{"compound": "single Ni adatom on 4H-SiC(0001) with one H bonded to each top Si atom", "method": "r2SCAN+rVV10", "closest H separation at the diffusion saddle point (lowest-barrier hop) [angstrom]": 1.58, "height above the topmost atom of the clean surface at the saddle point of the lowest-barrier hop [angstrom]": 0.20, "Bader charge at the saddle point of the lowest-barrier hop [e]": 0.01, "absolute value of the Hirshfeld-projected spin moment on the adatom, easiest-hop TS [μ_B]": 0.00}
{"compound": "isolated Sn adatom on fully H-terminated diamond(111), one H per top C atom", "method": "r2SCAN+rVV10", "closest H separation at the diffusion saddle point (lowest-barrier hop) [angstrom]": 2.62, "height above the topmost atom of the clean surface at the saddle point of the lowest-barrier hop [angstrom]": 2.23, "Bader charge at the saddle point of the lowest-barrier hop [e]": -0.01, "absolute value of the Hirshfeld-projected spin moment on the adatom, easiest-hop TS [μ_B]": 1.74}